DFT results

MnCo₅Al₄ intermetallic (P4/mmm, no. 123), (110) surface plane by r2SCAN => r²SCAN adsorption energy of O -0.87 eV, r²SCAN adsorption energy of N -1.36 eV, E_ads(N) − E_ads(O) (r2SCAN) -0.487 eV
Ca₂Si₅N₈ (Cc, no. 9) by r2SCAN's bands and phonons, by Fröhlich's formula => Fröhlich coupling constant α of the more strongly coupled carrier (r2SCAN phonons) 4.3
Y₂AsS (R3̄m, no. 166) by r2SCAN => magnetic moment 0.0 Bohr magnetons per atom
FeAsS (P21/c) by r2SCANh => magnetic moment 0.0 Bohr magnetons per atom